Calculated properties

| compound | symmetry | system | method | remark | result |
|---|---|---|---|---|---|
| orthorhombic Pd5Pt | Cmmm, #65 | - | r²SCAN + SOC | - | magnetocrystalline anisotropy constant 0.015 MJ/m³; magnetocrystalline anisotropy energy 0.0014 meV per magnetic atom |
| tetragonal Ti2CrIr2PdAl2 | P-4m2, #115 | - | r²SCAN + SOC | - | magnetocrystalline anisotropy constant -0.68 MJ/m³; magnetocrystalline anisotropy energy -0.48 meV per magnetic atom |
| Ir3Ge7-type trimolybdenum heptaantimonide | - | - | optB88-vdW | - | E_form 0.04 eV/atom |
| orthorhombic IrSI | Pmmn, #59 | recoil-free γ-ray resonance absorption by iridium-193 | r²SCAN+rVV10 | - | quadrupolar splitting for Ir 0.82 mm/s; electric field gradient V_zz at Ir 5.16 ×10²¹ V/m²; EFG asymmetry parameter η at the Ir site 0.45 |
| RhAuAl2 | P4/mmm | 197Au Mössbauer spectrum | r2SCAN meta-GGA | - | quadrupolar splitting for Au 0.31 mm/s; electric field gradient V_zz at Au 2.97 ×10²¹ V/m²; EFG asymmetry parameter η at the Au site 0.00 |
| tetragonal Ca3Ga2 | P4/mbm, #127 | - | r2SCAN meta-GGA | - | product of resistivity and electron mean free path along the least favourable axis 32.2 ×10⁻¹⁶ Ω m²; spin polarisation of the current 3 % |
| tetragonal Ca2Pd3AgSn4 | P-4m2, #115 | - | r2SCAN meta-GGA | - | G 12.0 GPa; E 34.2 GPa; universal anisotropy index A^U 2.6 |
| monoclinic AgAlSeS | Cc, #9 | - | r2SCAN meta-GGA | - | square root of the a-axis mean-square displacement of Ag at 298 K 0.165 angstrom; root-mean-square displacement of silver atoms along b at 298 K 0.165 angstrom; 298 K rms displacement ⟨u_c²⟩^(1/2) of silver atoms 0.174 angstrom; square root of the a-axis mean-square displacement of Al at 298 K 0.105 angstrom; root-mean-square displacement of aluminum atoms along b at 298 K 0.105 angstrom; 298 K rms displacement ⟨u_c²⟩^(1/2) of aluminum atoms 0.102 angstrom |
| triclinic MgAl2Te3Se | P1, #1 | - | r²SCAN+rVV10 | - | root-mean-square displacement of Mg along one axis at 298 K 0.130 angstrom; root-mean-square displacement of Al along one axis at 298 K 0.114 angstrom; root-mean-square displacement of Te along one axis at 298 K 0.116 angstrom; root-mean-square displacement of Se along one axis at 298 K 0.116 angstrom |
| tetragonal Ni2VGa | I4/mmm, #139 | - | r2SCAN meta-GGA | With all its spins parallel, the crystal lies 2.7 meV per spin above this order in r2SCAN, which is far less than in the model. So its spins don't follow the model, and none of these values can be relied on | Curie-Weiss temperature θ_CW -213 K |
| CsTeF6 | R-3m | - | HSE06 hybrid DFT | - | max abs(m) in Te atomic spheres 0.15 Bohr magnetons; max abs(m) in F atomic spheres 0.12 Bohr magnetons |
| La2MgMnO6 | R-3 | at 300 K | r²SCAN+U | - | frequency at which the normalised accumulated lattice thermal conductivity reaches 50% 92 cm-1; frequency at which the normalised accumulated lattice thermal conductivity reaches 90% 406 cm-1 |
| monoclinic La3Au2As4 | C2/m, #12 | - | r²SCAN+rVV10 | - | electric field gradient V_zz at Au 18.9 ×10²¹ V/m²; EFG asymmetry parameter η at the Au site 0.62; Au NQCC (absolute value) 250 MHz; max. NQR freq. (Au) 133 MHz |
| triclinic Li4Fe3Sb(PO4)4 | P1, #1 | - | r²SCAN+U | - | magnetic polarization J 0.11 T |
| orthorhombic SrIrGa2 | Pmmn, #59 | recoil-free γ-ray resonance absorption by iridium-193 | r2SCAN meta-GGA | - | quadrupolar splitting for Ir 1.05 mm/s; electric field gradient V_zz at Ir 6.74 ×10²¹ V/m²; EFG asymmetry parameter η at the Ir site 0.28 |
| Na6Ge2S7 | C2/c | electrons | HSE06 + SOC | - | thermopower at 600 K for a doping level of 1e+21 cm⁻³ 4 μV K⁻¹ |
| monoclinic Na3Mg2NpSe6 | C2/m, #12 | - | r2SCAN meta-GGA | - | energy above the convex hull 32 meV per atom |
| monoclinic ZnZrNb2O8 | P2, #3 | zirconium-on-niobium antisite defect (Zr(Nb)), Wyckoff 1c, x = 0.5, y = 0.52, z = 0, in the chemical potential limit that most favors the defect | r²SCAN with HSE06 band edges | further charges may be stable | defect formation energy at mid-gap 0.60 eV |
| monoclinic Cu2ZrSeS2 | C2/m, #12 | - | r²SCAN + SOC | The undoped crystal's own electrons and holes change the coefficient by 10 μV/K or more up to 10¹⁸ per cm³ at 600 K and up to 10¹⁹ at 900 K, and the second set's often at heavier doping and lower temperature too. Those values hang on the gap, and on giving electrons and holes the same relaxation time. r2SCAN usually makes a gap too narrow. HSE06 gives these bands a gap of 1.23 eV | S_undoped(300 K) 134 μV K⁻¹; S_undoped(600 K) -26 μV K⁻¹; S_undoped(900 K) -60 μV K⁻¹ |
| tetragonal ZnIn2SnP4 | I-42m, #121 | zinc vacancy (V(Zn)) | HSE06 hybrid DFT | further charges may be stable | charge-state transition level (2−/2+) referenced to the VBM 0.54 eV; charge-state transition level (2−/2+) under the CBM 0.92 eV |
| 2D heterostructure hafnium nitride bromide/bismuth tellurochloride | - | - | HSE06 with a spin-orbit shift | - | computed E_g(BiTeCl) 1.337 eV; computed E_g(HfNBr) 2.972 eV |
| tetragonal Fe2RhAu | I4/mmm, #139 | - | r2SCAN meta-GGA | - | electric field gradient V_zz at Rh 0.52 ×10²¹ V/m²; electric field gradient V_zz at Au 13.4 ×10²¹ V/m²; EFG asymmetry parameter η at the Au site 0.00 |
| monoclinic RbPuV2O8 | C2/m, #12 | - | HSE06 hybrid DFT | - | computed energy gap 2.60 eV |
| triclinic HgNpCl3 | P-1, #2 | - | r²SCAN+rVV10 | - | electric field gradient V_zz at Hg -5.45 ×10²¹ V/m²; EFG asymmetry parameter η at the Hg site 0.89; Hg NQCC (absolute value) 51.0 MHz; max. NQR freq. (Hg) 28.7 MHz |